Hf3Zr3C2N4 (space group Amm2)
functional: PBE
crystal density: 10.08 g/cm³
mean nearest-neighbor separation: 2.283 angstrom
lattice constant a: 4.598 angstrom
unit cell dimension b: 4.600 angstrom
c-axis length: 13.85 angstrom
mean separation ⟨d⟩ between zirconium and its 6 closest neighbors: 2.309 angstrom

Si2CGe (space group P3m1), (11-20) surface, 5.2 Å film
functional: r2SCAN
surface energy: 0.76 J/m^2

Cd3ZnSe2Te2 (space group Cmm2)
functional: Stillinger-Weber (force field)
bulk modulus B_0: 52 GPa

skutterudite-type NiP3, neutral phosphorus vacancy (V_P), in the nickel-rich limit, using a cell of 32 atoms
functional: PBEsol
ΔE_f: 1.32 eV

CaCuP (space group P6_3/mmc), substitutional germanium impurity at the phosphorus site (Ge_P), 1 out of 8
functional: PBEsol
density of states N(E) averaged over approximately E_F ± 0.4 eV: 0.153 states/eV per atom

L12 AgAu3
functional: PBE
bulk modulus B_0: 128 GPa

ZrO2, slab model of the (100) surface, roughly 7 Å in thickness, outermost O sites occupied by S
functional: rev-vdW-DF2
work function Φ: 4.56 eV

In2GaAl3P6 (space group P31m)
functional: PBE
bulk modulus B_0: 73 GPa

Co4SiGe3 (space group R3), substitutional iron impurity at the cobalt site (Fe_Co) (next to 6 Co, 6 Ge and 1 Si), 25% Fe doping, in-plane biaxial strain of -1%, (0001) orientation (pseudocubic {111})
functional: PBEsol
lattice constant a: 6.351 angstrom
c-axis length: 7.908 angstrom
⟨d⟩ from the doped site to its 13 NNs: 2.591 angstrom
atomic volume change ΔΩ/Ω_0: 0.325 %

Sn3Si3N8 (space group P-6), neutral N vacancy (next to 3 Sn), 28-atom cell
functional: LDA
remark: doubtful: the cell's symmetry or starting geometry may have kept it from a lower structure
computed largest E_g near the Fermi energy: 1.053 eV

WTe2 (space group Pmn2_1), neutral tellurium vacancy (V_Te) (site 1 of 4), in the tellurium-rich limit, using a cell of 24 atoms
functional: PBE+D3(BJ)
ΔE_f: 2.53 eV

wurtzite AlN (10-10) surface, t_film = 10.7 Å
functional: PBE+D3
computed band gap E_g: 2.80 eV
experimental value: bulk AlN (wurtzite, P63mc): band gap 6.02 eV (298 K)

Ta2Nb4O15 (space group Cm)
functional: r2SCAN
direction-averaged hole mass m_h (harmonic mean): 2.005 mₑ
ΔE_mix vs. Cm Ta2O5 and Cm Nb2O5: -4.082 meV/atom

W4Se7Te (space group P3m1), neutral tellurium-on-tungsten antisite defect (Te_W) (site 3 of 4), supercell size: 36 atoms, reference: pure elements
functional: PET-OMat-S+D3(BJ) (machine-learned potential)
ΔE_f: 3.78 eV

β-FeB
functional: PBE
net spin moment: 0.60 μB/atom
experimental value: saturation moment per atom 0.56 μB (extrapolated to 0 K)

Ga3PAs2 (space group Imm2), (010) surface, 12.0 Å film
functional: HSE06
IP: 5.43 eV

ZnCr2O4 (space group I41/amd)
functional: PBE
maximum local spin moment: 2.941 μB

InAl4Sb5 (11-20) surface (space group R3m), t_film = 6.6 Å
functional: LDA
electron affinity χ: 4.99 eV

La2NiSi3 (space group P-6m2), neutral H interstitial, 24-atom cell, from the pure elements
functional: PET-OMat-S (machine-learned potential)
ΔE_f: -0.42 eV

SiGe3 (11-20) surface (space group P3m1), film thickness: 6.0 Å, termination: H
functional: PBEsol
computed band gap E_g: 2.03 eV

anti-CdCl2-type Cs2O (11-20) surface, t_film = 10.3 Å
functional: r2SCAN
mean nearest-neighbor separation: 2.695 angstrom
geometric slab thickness excluding atomic radii: 8.650 angstrom
minimum interatomic distance: 2.584 angstrom

CdZnS2 (11-20) surface (space group P3m1), t_film = 3.9 Å
functional: MACE-MPA-0 (machine-learned potential)
surface energy: 0.23 J/m^2

Al2NP (11-20) surface (space group R3m), t_film = 5.2 Å
functional: PBE
remark: doubtful: it includes the strain energy of another functional's geometry
surface energy: 0.77 J/m^2

wulfenite (PbMoO4) (space group I4_1/a), (001) surface plane, t_film = 6.0 Å
functional: HSE06@PBE
electron affinity χ: 3.45 eV